First-principles data

BN (F-43m), Be–C complex (Be_{B}–C_{N}), charge -1, spin 1/2, about C3v symmetry, nucleus: Be with 3 N at 1.63 Å and 1 C at 1.82 Å, part of the defect, 1.82 Å from the atom with the most spin; HSE06; ⁹Be hyperfine tensor principal value of least absolute size -11 MHz; middle in absolute value of the three ⁹Be principal hyperfine couplings -11 MHz; principal hyperfine value of Be-9, largest in magnitude -24.7 MHz